{"formula": "glassy Te-Se-Sb (37 at.% Se and 20 at.% Sb, balance Te)", "xc": "r2SCAN with HSE06's shift", "remark": "a learned potential made the glass", "real part of the refractive index at 1550 nm": 4.437}
{"formula": "amorphous Sb42In18Te40", "xc": "r2SCAN with HSE06's shift", "remark": "a learned potential made the glass", "real part of the refractive index at 1550 nm": 5.444}
{"formula": "glassy Se-S-Ag-Ge (24 at.% S, 19 at.% Ag and 13 at.% Ge, balance Se)", "xc": "r2SCAN with HSE06's shift", "remark": "a learned potential made the glass", "real part of the refractive index at 1550 nm": 2.926}
{"formula": "glassy S-Ge-Se (30 at.% Ge and 29 at.% Se, balance S)", "xc": "r2SCAN with HSE06's shift", "remark": "a learned potential made the glass", "real part of the refractive index at 1550 nm": 2.181}
{"formula": "glassy S-Ge-Se-As (29 at.% Ge, 28 at.% Se and 8 at.% As, balance S)", "xc": "r2SCAN with HSE06's shift", "remark": "a learned potential made the glass", "real part of the refractive index at 1550 nm": 2.393}
{"formula": "glassy Ge-Te-Se-As (31 at.% Te, 17 at.% Se and 16 at.% As, balance Ge)", "xc": "r2SCAN with HSE06's shift", "remark": "a learned potential made the glass", "real part of the refractive index at 1550 nm": 3.928}
{"formula": "glassy Te-Sb-Ge (22 at.% Sb and 5 at.% Ge, balance Te)", "xc": "r2SCAN with HSE06's shift", "remark": "a learned potential made the glass", "real part of the refractive index at 1550 nm": 5.041}
{"formula": "glassy Te-Ga-Sb (23 at.% Ga and 7 at.% Sb, balance Te)", "xc": "r2SCAN with HSE06's shift", "remark": "a learned potential made the glass", "real part of the refractive index at 1550 nm": 4.101}
{"formula": "glassy Te-Ge-Ga (31 at.% Ge and 22 at.% Ga, balance Te)", "xc": "r2SCAN with HSE06's shift", "remark": "a learned potential made the glass", "real part of the refractive index at 1550 nm": 4.106}
{"formula": "glassy Se-Te-Ge (23 at.% Te and 22 at.% Ge, balance Se)", "xc": "r2SCAN with HSE06's shift", "remark": "a learned potential made the glass", "real part of the refractive index at 1550 nm": 2.884}
{"formula": "glassy Sb-S-As (32 at.% S and 9 at.% As, balance Sb)", "xc": "r2SCAN with HSE06's shift", "remark": "a learned potential made the glass", "real part of the refractive index at 1550 nm": 4.539}
{"formula": "glassy Si-Te-Sb-Se (32 at.% Te, 20 at.% Sb and 15 at.% Se, balance Si)", "xc": "r2SCAN with HSE06's shift", "remark": "a learned potential made the glass", "real part of the refractive index at 1550 nm": 3.322}